monoclinic Lu2In2Se5S (Cm) / r2SCAN+D3(BJ) / electron band mass: 0.18 m0
orthorhombic CdHg3STe3 (Amm2) / r2SCAN / lowest ω_opt(Γ) (< 0 if imaginary): 12.19 1/cm